First-principles data

Compound  Symmetry  Method  Result
Ca2RhB10  Pbam  DFT-r2SCAN  zz component of the Ca electric-field-gradient tensor in its principal axis system 1.33 ×10²¹ V/m²; quadrupole asymmetry parameter for calcium 0.02; Ca NQCC (absolute value) 1.32 MHz; highest NQR transition frequency for Ca 0.282 MHz; zz component of the Rh electric-field-gradient tensor in its principal axis system -7.03 ×10²¹ V/m²; quadrupole asymmetry parameter for rhodium 0.84
Ni5Sb5V3  C2, #5  r2SCAN shifted to the HSE06 gap  computed offset of the absorption onset above the band gap 0.40 eV; direct absorption edge (α = 10 μm⁻¹) 1.15 eV; α_dir(589 nm) 61 per μm; ideal solar cell efficiency η (thickness L = 0.5 μm, direct absorption) 14.7 %
F7Rb3Zr  Cm, #8  DFT-r2SCAN  density of states effective mass for electrons 0.64 m_e; N_c at 300 K 1.3e+19 cm⁻³; energy separation between the two lowest conduction bands 0.39 eV; effective hole mass 32 m_e; hole density-of-states effective mass 27 m_e; valence-band effective DOS at 300 K 3.4e+21 cm⁻³
Cl2Te2U  C2/m, #12  r2SCAN+rVV10  electron effective mass m* (in-plane) 0.22 m_e; density of states effective mass for electrons 1.6 m_e; N_c at 300 K 4.9e+19 cm⁻³; spacing of the two lowest conduction bands in the spin channel of the CBM 0.19 eV; effective hole mass 1.3 m_e; in-plane hole effective mass 1.8 m_e
AcCaGaZn  F-43m, #216  DFT-r2SCAN  average partial charge on calcium by Bader partitioning 1.32 e; average partial charge on actinium by Bader partitioning 1.34 e; average partial charge on zinc by Bader partitioning -1.06 e; average partial charge on gallium by Bader partitioning -1.60 e
Ca2Ag3  R-3m  DFT-r2SCAN  nearest-neighbour spacing d(Ag–Ag) 2.77 angstrom; first-neighbor distance r(Ca–Ag) 3.11 angstrom
Rb2Sc2Te6U  C2/m, #12  r2SCAN+rVV10  average partial charge on rubidium by Bader partitioning 0.79 e; average partial charge on scandium by Bader partitioning 1.71 e; average partial charge on uranium by Bader partitioning 1.80 e; average partial charge on tellurium by Bader partitioning -1.13 e
La6AuIn  I4/mmm  DFT-r2SCAN  compression modulus 39 GPa
P6Se18Zn4  C2/m, #12  r2SCAN+rVV10  m_h* (∥ b) 0.53 m_e; hole effective mass at 34 degrees from the direction perpendicular to the ab plane 1.8 m_e; hole effective mass at 15° from [10−1] 6.3 m_e
Cs2YScTe4  P2/m  DFT-HSE06  computed E_g 1.71 eV
Ga2MgNi3  P63/mmc, #194  DFT-r2SCAN  ε_1 at 633 nm -8.3; imaginary part of the relative permittivity at 633 nm 14
BaGa3  P63/mmc, #194  DFT-r2SCAN  position of the reflectivity dip 490 nm; reflectance R(λ_dip) 52 %